InGaVF6 (P312, trigonal), (11-20) surface plane, F termination above F, F and InGaV; r2SCAN+U; mean in-plane tensile surface stress 0.1 N/m
Cd2OS (I-42d, tetragonal), (110) surface plane, Cd termination above OS; r²SCAN; mean in-plane tensile surface stress -0.2 N/m
SrNi2Al9 (P6/mmm, hexagonal), (10-10) surface plane, a half-occupied layer of SrAl termination above 2 Al; r²SCAN; mean in-plane tensile surface stress 1.4 N/m
Ca2NiN2 (I4/mmm, tetragonal), (110) surface plane, Ca2NiN2 termination above Ca2NiN2; r²SCAN; mean in-plane tensile surface stress 1.4 N/m
CoNiSi (Pnma, orthorhombic), (001) surface plane, Ni termination above Si; r²SCAN; mean in-plane tensile surface stress 3.8 N/m
GeV4Se8 (I-4m2, tetragonal), (110) surface plane, 2 Se termination above 2 Se and 2 V; r²SCAN; mean in-plane tensile surface stress 0.3 N/m
Ti2Rh6B (Fm-3m, cubic), (110) surface plane, 2 Rh termination above Ti2Rh2B; r²SCAN; mean in-plane tensile surface stress 2.1 N/m
L12 TiIr3 (Pm-3m, cubic), (111) surface plane, TiIr3 termination above TiIr3; r²SCAN; mean in-plane tensile surface stress 2.3 N/m
FeB-type LaSi (Pnma, orthorhombic), (210) surface plane, Si termination above La; r²SCAN; mean in-plane tensile surface stress 1.1 N/m
Zr4Co2In5 (P2/m, monoclinic), (001) surface plane, a half-occupied layer of In termination above In and Zr; r²SCAN; mean in-plane tensile surface stress 1.2 N/m
TaNbC2 (R-3m, rhombohedral), (10-11) surface plane, a half-occupied layer of Nb termination above C; r²SCAN; mean in-plane tensile surface stress 0.7 N/m
NbRh (P2/m, monoclinic), (10-1) surface plane, a half-occupied layer of Nb termination above Rh; r²SCAN; mean in-plane tensile surface stress 1.5 N/m